Simulation summary

- Cd3SnTe4 (space group Imma): r²SCAN density of states within about 0.4 eV of the Fermi level 0.187 states/eV per atom
- Ba2YCu3O8 (space group P4/mmm), -2% biaxial strain in the (001) plane: WC density of states within about 0.4 eV of the Fermi level 0.479 states/eV per atom
- PdPt2Te3 (space group Cmc21), -2% biaxial strain in the (001) plane: revPBE density of states within about 0.4 eV of the Fermi level 0.518 states/eV per atom
- LuFeO3 (space group P63cm), -2.4% uniaxial strain along [0001]: PBE (remark: doubtful) density of states within about 0.4 eV of the Fermi level 0.524 states/eV per atom, spin polarisation near the Fermi level -14.07 %